Calculated properties

Compound; Symmetry; Method; Remark; Result
ordered Mg0.5Zn0.5S; No. 122; HSE06; -; calculated minimum direct band gap 3.94 eV
Mg4OF6; No. 186; r2SCAN+rVV10; -; calculated minimum direct band gap 5.19 eV
spinel Mn2CdO4; -; r2SCAN+U+rVV10; -; calculated minimum direct band gap 1.54 eV
Zn3Sn3As2P4; Cm; HSE06; -; calculated minimum direct band gap 0.22 eV
TlMn2FeSe4; P2; r2SCAN; -; calculated minimum direct band gap 1.24 eV
AgTaSiO5; C2/c; PBE; -; calculated minimum direct band gap 2.74 eV
LuBi3O6; R3; HSE06; -; calculated minimum direct band gap 3.36 eV
Pd3Cs2Se5; No. 8; HSEsol; -; "calculated minimum direct band gap 1.84 eV; volumetric mass density 5.28 g/cm3; energy relative to competing phases 79 meV atom⁻¹"
NaHSO4·H2O; Cc; PBE; -; calculated minimum direct band gap 5.35 eV
Ba2S3; No. 109; HSE06; -; calculated minimum direct band gap 2.61 eV
ReGd2O5; No. 87; r2SCAN; -; calculated minimum direct band gap 1.36 eV
Bi2HoO4Cl; No. 123; PBE; 4f levels left out; calculated minimum direct band gap 1.68 eV